{"formula": "(110)-oriented Al2CoRu surface", "sg": "#123", "case": "slab thickness = 8.2 Å", "xc": "LDA", "calculated VBM–CBM gap [eV]": 0.0}
{"formula": "SnSSe", "sg": "#8", "case": "freestanding sheet, 2 layers thick", "xc": "optB88-vdW", "remark": "doubtful", "IP [eV]": 6.3}
{"formula": "(010)-oriented MnP-type CrP surface", "case": "slab thickness = 4.5 Å", "xc": "PBEsol", "remark": "doubtful", "calculated VBM–CBM gap [eV]": 0.0}
{"formula": "Fe2CoNiB4", "sg": "Pm", "xc": "PBE", "remark": "doubtful: it includes the strain energy of another functional's geometry", "formation energy from the elements [eV atom⁻¹]": -0.3}
{"formula": "BiSnSbTe4", "sg": "#160", "xc": "rev-vdW-DF2", "remark": "doubtful: the gap is so narrow that the bands may be inverted", "effective mass of electrons [m₀]": 0.11}
{"formula": "MgTe", "case": "film, in (10-10) orientation,, t ≈ 12 Å, outermost Te atoms replaced with S", "xc": "PBE", "IP [eV]": 5.7}
{"formula": "SrZn13", "sg": "Fm-3c", "case": "neutral Zn interstitial, 28-atom cell, Sr-rich", "xc": "PBEsol", "defect formation enthalpy ΔH_f [eV]": 2.9}
{"formula": "In4Se3S", "sg": "#12", "case": "freestanding sheet, 2 layers thick", "xc": "LDA", "calculated VBM–CBM gap [eV]": 1.0}
{"formula": "C15 Zn2Hf", "case": "Hf-site W, 1/8 substitution", "xc": "LDA", "D(E) averaged from about 0.4 eV below to about 0.4 eV above E_F [states/eV per atom]": 0.853}
{"formula": "matlockite-type BaFCl", "xc": "HSE06@PBE", "calculated VBM–CBM gap [eV]": 6.8}
{"formula": "Al6PAs2Sb3", "sg": "#6", "case": "neutral As-on-Al antisite defect (site 4 of 6), supercell size: 48 atoms", "xc": "HSE06@PBE", "remark": "doubtful: the step to a band edge, which was taken from another method's bands, may not hold here", "calculated largest gap near E_F [eV]": 0.870, "calculated HOMO-LUMO gap [eV]": 0.870}
{"formula": "Ni2InSb", "sg": "Pmn21", "xc": "PBEsol", "formation energy from the elements [eV atom⁻¹]": -0.2}
{"formula": "(111)-oriented antifluorite Li2S surface", "sg": "#225", "case": "slab thickness = 9.9 Å", "xc": "PBE", "mean nearest-neighbor separation [angstrom]": 2.452, "vertical distance between the film's topmost and bottommost nuclei [angstrom]": 7.960, "smallest interatomic separation [angstrom]": 2.425}
{"formula": "InGaP2", "sg": "P3m1", "case": "(11-20) surface, 4.0 Å film", "xc": "PBEsol", "IP [eV]": 5.7}
{"formula": "Si-II", "case": "neutral interstitial O atom, supercell size: 32 atoms", "xc": "LDA", "remark": "doubtful: the k-mesh, or the interpolation on it, may be too coarse", "D(E) averaged from about 0.4 eV below to about 0.4 eV above E_F [states/eV per atom]": 0.371}
{"formula": "(10-10)-oriented hexagonal BaCl2 surface", "case": "slab thickness = 20.8 Å", "xc": "HSE06@PBE", "calculated lowest direct band-gap energy E_dir [eV]": 5.932}
{"formula": "Sr2TiNbO6", "sg": "P4/mmm", "case": "neutral O vacancy (next to 1 Nb and 1 Ti), 30-atom cell", "xc": "PBE", "D(E) averaged from about 0.4 eV below to about 0.4 eV above E_F [states/eV per atom]": 0.295}
{"formula": "(010)-oriented TiSi surface", "sg": "#65", "case": "slab thickness = 16.5 Å", "xc": "PBEsol", "mean nearest-neighbor separation [angstrom]": 2.616, "vertical distance between the film's topmost and bottommost nuclei [angstrom]": 14.47, "smallest interatomic separation [angstrom]": 2.615}
{"formula": "Hf2Ta3C5", "sg": "I4/mmm", "xc": "MACE-MPA-0 (machine-learned potential)", "atomic volume [Å3/atom]": 12}
{"formula": "Al4In3LuO12", "sg": "#146", "xc": "r2SCAN", "mixing energy relative to LuAlO3 and InAlO3 in the R3c structure [meV atom⁻¹]": 7.432}
{"formula": "MgCu2O3", "sg": "Pmmn", "xc": "PBE", "D(E) averaged from about 0.4 eV below to about 0.4 eV above E_F [states/eV per atom]": 0.375, "maximum site-projected spin moment [μB]": 0.088, "observed": "ordered moment 0.32 μB (for Cu, very low temperature)"}
{"formula": "PdNiGe2", "sg": "Pmn21", "case": "(100) surface, 5.4 Å film", "xc": "PBE", "E_surf [J m⁻²]": 1.1}
{"formula": "Co4SiGe3", "sg": "#8", "xc": "SevenNet-l3i5 (machine-learned potential)", "Voigt–Reuss–Hill shear modulus [GPa]": 64.52, "VRH Young's modulus [GPa]": 170.2}
{"formula": "(100)-oriented AlBP2 surface", "sg": "#12", "case": "slab thickness = 17.7 Å", "xc": "r2SCAN", "E_surf [J m⁻²]": 0.9}
{"formula": "chalcopyrite CdGeP2", "sg": "I-42d", "case": "(110) surface, 4.0 Å film", "xc": "HSE06@PBE", "electron affinity (EA) [eV]": 4.2, "observed": "CdGeP2 (chalcopyrite, I-42d): electron affinity 3.98 eV"}
{"formula": "(110)-oriented V2Mn2O7 surface", "sg": "#12", "case": "slab thickness = 5.0 Å", "xc": "PBEsol", "mean nearest-neighbor separation [angstrom]": 1.775, "vertical distance between the film's topmost and bottommost nuclei [angstrom]": 4.132, "smallest interatomic separation [angstrom]": 1.714}
{"formula": "V3W", "sg": "Fm-3m", "xc": "PET-OMat-S (machine-learned potential)", "enthalpy of mixing ΔH_mix with respect to pure Im-3m vanadium and Im-3m tungsten [meV atom⁻¹]": -42.84}
{"formula": "Al2GaP2As", "sg": "P3m1", "case": "(11-20) surface, 3.9 Å film", "xc": "PBEsol+D3(BJ)", "remark": "doubtful: it includes the strain energy of another functional's geometry", "E_surf [J m⁻²]": 1.0}
{"formula": "Rh", "sg": "Fm-3m", "case": "(111) surface, 6.6 Å film", "xc": "revPBE", "remark": "doubtful: it includes the strain energy of another functional's geometry", "E_surf [J m⁻²]": 1.8}
{"formula": "SnSi5N8", "sg": "#6", "xc": "PET-OMat-S+D3(BJ) (machine-learned potential)", "Voigt–Reuss–Hill shear modulus [GPa]": 85.10, "VRH Young's modulus [GPa]": 218.5, "maximum phonon frequency at Γ (simulation cell) [cm⁻¹]": 1064, "Poisson's ratio from the Hill-averaged bulk and shear moduli": 0.284, "Vickers hardness H_V from an empirical formula [GPa]": 12.85, "isotropic aggregate V_P [km s⁻¹]": 8.500}
{"formula": "TiZrNb2O8", "sg": "#139", "xc": "MACE-MPA-0 (machine-learned potential)", "formation energy from the elements [eV atom⁻¹]": -2.8}
{"formula": "BaTaS3", "sg": "P63/mmc", "xc": "r2SCAN", "D(E) averaged from about 0.2 eV below to about 0.2 eV above E_F [states/eV per atom]": 0.254}